Calculated properties

compound & symmetry & method & remark & result \\
\hline
SrCoN & Cmcm, No. 63 & r2SCAN+rVV10 & - & largest site-resolved magnetic moment 1.50 μB; saturation magnetic polarisation Js 0.00 T; magnitude of the spin polarization at the Fermi level 0.0 %; energy advantage of parallel spin alignment over the best alternative arrangement -4 meV per magnetic atom \\
Sc₆F₁₁ & R-3m, No. 166 & r2SCAN+rVV10 & - & largest site-resolved magnetic moment 0.45 μB; saturation magnetic polarisation Js 0.11 T; magnitude of the spin polarization at the Fermi level 100 %; energy advantage of parallel spin alignment over the best alternative arrangement 18 meV per magnetic atom \\
BaLa₂Al₂Si₂ & Immm, No. 71 & r2SCAN & - & largest site-resolved magnetic moment 0.15 μB; saturation magnetic polarisation Js 0.06 T; magnitude of the spin polarization at the Fermi level 23 %; energy advantage of parallel spin alignment over the best alternative arrangement 9 meV per magnetic atom \\
ZrTeI & Pmn2₁, No. 31 & r2SCAN+rVV10 & - & largest site-resolved magnetic moment 0.09 μB; saturation magnetic polarisation Js 0.01 T; magnitude of the spin polarization at the Fermi level 45 % \\
GdZnPO & R-3m & r2SCAN+rVV10 & - & largest site-resolved magnetic moment 6.85 μB; saturation magnetic polarisation Js 0.00 T; energy advantage of parallel spin alignment over the best alternative arrangement -5 meV per magnetic atom \\
Gd₂ZrC₂Cl & P-3m1, No. 164 & r2SCAN & the magnetic order is undecided & largest site-resolved magnetic moment 6.93 μB; saturation magnetic polarisation Js 1.58 T; magnitude of the spin polarization at the Fermi level 8 %; energy advantage of parallel spin alignment over the best alternative arrangement 0.0 meV per magnetic atom \\
GdOSe & I4/mmm & r2SCAN & - & largest site-resolved magnetic moment 6.85 μB; saturation magnetic polarisation Js 0.00 T; energy advantage of parallel spin alignment over the best alternative arrangement -4.3 meV per magnetic atom \\
NpAu₂Si₂ & I4/mmm, No. 139 & r2SCAN & - & largest site-resolved magnetic moment 3.84 μB; saturation magnetic polarisation Js 0.00 T; magnitude of the spin polarization at the Fermi level 0.0 %; energy advantage of parallel spin alignment over the best alternative arrangement -8 meV per magnetic atom \\
Fe₂PdCuSb₂ & Pmma, No. 51 & r2SCAN & - & largest site-resolved magnetic moment 2.88 μB; saturation magnetic polarisation Js 0.64 T; magnitude of the spin polarization at the Fermi level 20 %; energy advantage of parallel spin alignment over the best alternative arrangement 13 meV per magnetic atom \\
Fe₂TiGa & Fm-3m, No. 225 & r2SCAN & - & largest site-resolved magnetic moment 2.56 μB; saturation magnetic polarisation Js 0.81 T; magnitude of the spin polarization at the Fermi level 67 % \\
RbNi₃S₃ & Fmmm, No. 69 & PBE & - & largest site-resolved magnetic moment 0.57 μB; saturation magnetic polarisation Js 0.00 T; magnitude of the spin polarization at the Fermi level 0.0 %; energy advantage of parallel spin alignment over the best alternative arrangement -2 meV per magnetic atom \\
Np3Ge5Si2 & Cmmm & r2SCAN & - & largest site-resolved magnetic moment 3.48 μB; saturation magnetic polarisation Js 0.00 T; magnitude of the spin polarization at the Fermi level 0.0 %; energy advantage of parallel spin alignment over the best alternative arrangement -84 meV per magnetic atom \\